With mBEEF, we obtain for substitutional Bi on the As site in La4Ge2As [I-42d, No. 122] (site fraction 1/4) (remark: doubtful: it includes the strain energy of another functional's geometry) a substitution energy E_sub of 1.1 eV.